Simulation summary

P4S3Br2 in P2_1/m, No. 11 was studied in r²SCAN+D4, where its lattice energy (E_latt) equals 107.4 kJ mol⁻¹.
Within r²SCAN+rVV10, ScC2O4Br3 in C2/m, No. 12 is found to have a lattice energy (E_latt) of 191.7 kJ mol⁻¹.
Hg3O2Cl2 in P-1, No. 2 was studied in r²SCAN+rVV10, where its lattice energy (E_latt) equals 244.5 kJ mol⁻¹.
Within rev-vdW-DF2, HgBrCl in Pnma, No. 62 is found to have a lattice energy (E_latt) of 74.1 kJ mol⁻¹.
AsOCl3 in Pnma, No. 62 was studied in r²SCAN+D4, where its lattice energy (E_latt) equals 58.3 kJ mol⁻¹.
Within r²SCAN+D4, CNI in R3m, No. 160 is found to have a lattice energy (E_latt) of 63.6 kJ mol⁻¹ and a lattice energy E_latt excluding the dispersion term of 46.0 kJ mol⁻¹.
Within r²SCAN+D4, P4S16 in P-1, No. 2 is found to have a lattice energy (E_latt) of 163.6 kJ mol⁻¹.
GeF4 in I-43m, No. 217 was studied in r²SCAN+D4, where its lattice energy (E_latt) equals 49.3 kJ mol⁻¹ and its lattice energy E_latt excluding the dispersion term equals 31.5 kJ mol⁻¹.
beta-SbBr3 was studied in r²SCAN+rVV10, where its lattice energy (E_latt) equals 85.7 kJ mol⁻¹.
AlSb2Se2Br5 in P-1 was studied in r²SCAN+D4, where its lattice energy (E_latt) equals 203.6 kJ mol⁻¹.
Within r²SCAN+D4, Hg3ZnCl4 in P-1, No. 2 is found to have a lattice energy (E_latt) of 389.9 kJ mol⁻¹.
AlN2Cl3 in P6_3mc, No. 186 was studied in r²SCAN+D4, where its lattice energy (E_latt) equals 52.2 kJ mol⁻¹.
Within r²SCAN+D4, C2N2S2 in C2/c, No. 15 is found to have a lattice energy (E_latt) of 71.8 kJ mol⁻¹ and a lattice energy E_latt excluding the dispersion term of 40.5 kJ mol⁻¹.
beta-GeBr4 was studied in r²SCAN+D4, where its lattice energy (E_latt) equals 54.5 kJ mol⁻¹.
B5H9 in I4mm, No. 107 was studied in r²SCAN+D4, where its lattice energy (E_latt) equals 40.1 kJ mol⁻¹.
Within optB86b-vdW, TaI5 in P6_3/mmc, No. 194 is found to have a lattice energy (E_latt) of 113.2 kJ mol⁻¹.